Computed values

Pb1 Te1 Zr1 (P4/nmm) by DFT-r2SCAN -> density of electronic states g(E) within roughly 0.2 eV on either side of the Fermi level 0.282 states/eV per atom
Co2 Hf1 Si2 (I4/mmm), shear strain of +1.2% between the [100] and [001] directions by vdW-DF3-opt2 -> density of electronic states g(E) within roughly 0.2 eV on either side of the Fermi level 0.538 states/eV per atom, energy relative to the unstrained structure 0.689 meV/atom, shearing stress 1.401 GPa